| crystal | space group | case | theory | remark | result |
|---|---|---|---|---|---|
| MgMnBi2S4Br2 | C2/m | P substituting for S (4-fold site), 1 in 12 | r2SCAN+rVV10 | not the ground state | net magnetic moment of the simulation cell (spin only) 14 μ_B; largest local magnetic moment (spin contribution) 4.441 μ_B |
| RaPdO₃ | P6₃mc, #186 | Pd-site Cu, substituted fraction x = 1/6 | PBEsol | doubtful: the cell isn't fully relaxed | net magnetic moment of the simulation cell (spin only) 1 μ_B; largest local magnetic moment (spin contribution) 0.456 μ_B |
| monoclinic wolframite ScNbO₄ | - | Nb-site Te, substituted fraction x = 1/4 | PBEsol | doubtful: the moment doesn't fit the electron count, so bands are partly filled on this k-mesh | net magnetic moment of the simulation cell (spin only) 0.566 μ_B; largest local magnetic moment (spin contribution) 0.084 μ_B |
| In4P2AsSb | Pm | neutral P vacancy (site 4 of 4), 32-atom cell | r²SCAN | doubtful | net magnetic moment of the simulation cell (spin only) 0.444 μ_B; largest local magnetic moment (spin contribution) 0.046 μ_B |
| scheelite-type ScVO₄ | I4₁/a, #88 | vanadium-site Cr, substituted fraction x = 1/4 | GAM | - | net magnetic moment of the simulation cell (spin only) 0.999 μ_B; largest local magnetic moment (spin contribution) 1.047 μ_B |
| Mn₂GeI₆ | P3̄1m, #162 | neutral Mn vacancy, simulation box of 27 atoms | DD-RSH-CAM | not the ground state | net magnetic moment of the simulation cell (spin only) 23 μ_B; largest local magnetic moment (spin contribution) 4.660 μ_B |
| Mn₂SCl₂ | C2/m, #12 | neutral S-on-Mn antisite, simulation box of 30 atoms | rVV10 | - | net magnetic moment of the simulation cell (spin only) 5 μ_B; largest local magnetic moment (spin contribution) 4.242 μ_B |
| tetragonal LaVO₄ | I4₁/amd, #141 | vanadium-site Sc, substituted fraction x = 1/6 | HSE06 | doubtful | net magnetic moment of the simulation cell (spin only) 2 μ_B |
| Mg₂OS | Pmmn, #59 | S-site P, substituted fraction x = 1/8 | TASK | - | net magnetic moment of the simulation cell (spin only) 0.985 μ_B; largest local magnetic moment (spin contribution) 0.315 μ_B |
| InMoO4F | C2/m | P substituting for O (site 3 of 3), 1 in 16 | PBEsol | - | net magnetic moment of the simulation cell (spin only) 1 μ_B; largest local magnetic moment (spin contribution) 0.418 μ_B |
| BaTiV₂O₈ | C2/m, #12 | O-site N (site 1 of 3), substituted fraction x = 1/32 | r²SCAN | - | net magnetic moment of the simulation cell (spin only) 1 μ_B; largest local magnetic moment (spin contribution) 0.620 μ_B |
| MgMn₂P₂O₈F₂ | P1̄, #2 | P-site Sn, substituted fraction x = 1/4 | mTASK | - | net magnetic moment of the simulation cell (spin only) 0.998 μ_B; largest local magnetic moment (spin contribution) 3.962 μ_B |
| BaAl₂Ti₂O₈ | P3̄, #147 | neutral Ti vacancy, simulation box of 26 atoms | mTASK | - | net magnetic moment of the simulation cell (spin only) 4 μ_B; largest local magnetic moment (spin contribution) 0.850 μ_B |
| Pb₃TiSn₂O₉ | P3m1, #156 | neutral Sn vacancy (site 1 of 2), simulation box of 30 atoms | r²SCAN | doubtful: the moment doesn't fit the electron count, so bands are partly filled on this k-mesh | net magnetic moment of the simulation cell (spin only) 2.559 μ_B; largest local magnetic moment (spin contribution) 0.717 μ_B |
| BaPbOsO₆ | P312, #149 | neutral native Ba interstitial, simulation box of 27 atoms | r²SCAN | - | net magnetic moment of the simulation cell (spin only) 1.999 μ_B; largest local magnetic moment (spin contribution) 0.503 μ_B |
| Tl₆SI₄ | P4/mnc, #128 | neutral Tl vacancy (site 1 of 2), simulation box of 44 atoms | PBEsol | doubtful | net magnetic moment of the simulation cell (spin only) 0.499 μ_B; largest local magnetic moment (spin contribution) 0.101 μ_B |
| U₂O₂Te | I4/mmm, #139 | neutral U vacancy, simulation box of 25 atoms | HSE06 | - | net magnetic moment of the simulation cell (spin only) 24 μ_B; largest local magnetic moment (spin contribution) 1.983 μ_B |
| KICl₂ | R3̄m, #166 | neutral H interstitial, simulation box of 28 atoms | AM05 | - | net magnetic moment of the simulation cell (spin only) 1 μ_B; largest local magnetic moment (spin contribution) 0.382 μ_B |
| Na₂LaYSe₄ | P2/m, #10 | Se-site Br (next to 1 La, 3 Na and 2 Y), substituted fraction x = 1/16 | HSE06 | doubtful | net magnetic moment of the simulation cell (spin only) 0.000 μ_B; largest local magnetic moment (spin contribution) 0.000 μ_B |
| Zn₃Al₂Se₆ | R3, #146 | Se-site Bi (site 1 of 4), substituted fraction x = 1/24 | r2SCAN+rVV10 | - | net magnetic moment of the simulation cell (spin only) 1 μ_B; largest local magnetic moment (spin contribution) 0.218 μ_B |
| pyrite-type PbO2 | Pa-3 | Cr substituting for Pb, 1 in 8 | HSE06 | doubtful | net magnetic moment of the simulation cell (spin only) 1.999 μ_B |
| tetragonal KBH₄ | - | B-site Zn, substituted fraction x = 1/8 | PBEsol | - | net magnetic moment of the simulation cell (spin only) 1 μ_B; largest local magnetic moment (spin contribution) 0.110 μ_B |
| ilmenite-type MgGeO₃ | R3̄, #148 | Mg-site Au, substituted fraction x = 1/8 | WC | - | net magnetic moment of the simulation cell (spin only) 1 μ_B; largest local magnetic moment (spin contribution) 0.430 μ_B |
| molybdenite (MoS₂) | P6₃/mmc, #194 | Mo-site Co, substituted fraction x = 1/8 | LDA | doubtful: the moment doesn't fit the electron count, so bands are partly filled on this k-mesh | net magnetic moment of the simulation cell (spin only) 1.931 μ_B; largest local magnetic moment (spin contribution) 1.200 μ_B |
| ordered Ga₀.₇₅Al₀.₂₅P | P3m1, #156 | neutral Ga vacancy (site 6 of 6), simulation box of 48 atoms | vdW-DF2 | doubtful | net magnetic moment of the simulation cell (spin only) 0.988 μ_B |
| triclinic CuWO₄ | P1̄, #2 | Cu-site Sc, substituted fraction x = 1/4 | r2SCAN0 | not the ground state | net magnetic moment of the simulation cell (spin only) 2 μ_B; largest local magnetic moment (spin contribution) 0.834 μ_B |
| ZrI₂ | - | I-site S (site 1 of 2) in a sheet, substituted fraction x = 1/24 | WC | - | net magnetic moment of the simulation cell (spin only) 1 μ_B; largest local magnetic moment (spin contribution) 0.273 μ_B |
| CdInPS | R3m, #160 | Cd-site Au, substituted fraction x = 1/7 | RS-DDH | doubtful | net magnetic moment of the simulation cell (spin only) 1 μ_B |
| Ga₂TaSbO₈ | Cmmm, #65 | Ga-site Sn, substituted fraction x = 1/8 | r2SCAN+D3(BJ)-ATM | doubtful: the moment doesn't fit the electron count, so bands are partly filled on this k-mesh | net magnetic moment of the simulation cell (spin only) 0.556 μ_B; largest local magnetic moment (spin contribution) 0.057 μ_B |
| Ca₃ScCoO₆ | R3̄c, #167 | Co-site Sn, substituted fraction x = 1/4 | PBEsol+U | - | net magnetic moment of the simulation cell (spin only) 11 μ_B; largest local magnetic moment (spin contribution) 3.013 μ_B |
| Tl₅F₃Br₂ | C2/m, #12 | Br-site S, 25% S substitution | PBEsol | doubtful: the moment doesn't fit the electron count, so bands are partly filled on this k-mesh | net magnetic moment of the simulation cell (spin only) 0.553 μ_B; largest local magnetic moment (spin contribution) 0.176 μ_B |
| Ga₇P₂As₂Sb₃ | Cm, #8 | neutral Ga vacancy (site 6 of 7), simulation box of 42 atoms | PBEsol | doubtful: the moment doesn't fit the electron count, so bands are partly filled on this k-mesh | net magnetic moment of the simulation cell (spin only) 0.519 μ_B; largest local magnetic moment (spin contribution) 0.064 μ_B |